When HfTi3O8 [Cmmm] (-0.75% uniaxial strain along [010]) is calculated with PET-OMat-S (machine-learned potential), the strain energy is 0.788 meV/atom and the uniaxial stress σ (positive in tension) is -3.011 GPa.
When ordered Ge$_{0.5}$Si$_{2.5}$N$_{4}$ [I$\bar{4}$] (+1.6% biaxial strain in the (001) plane) is calculated with SevenNet-l3i5 (machine-learned potential), the strain energy is 5.589 meV/atom and the average of the two in-plane principal stresses (tension taken as positive) is 5.534 GPa.
When cubic AlF$_{3}$ (+1.5% biaxial strain in the (111) plane) is calculated with MACE-MPA-0 (machine-learned potential), the strain energy is 3.545 meV/atom and the average of the two in-plane principal stresses (tension taken as positive) is 3.087 GPa.
When orthorhombic FeB$_{4}$ (+3% biaxial strain in the (010) plane, other dimensions held) is calculated with PET-OMAD-S (machine-learned potential), the strain energy is 20.45 meV/atom and the average of the two in-plane principal stresses (tension taken as positive) is 14.55 GPa.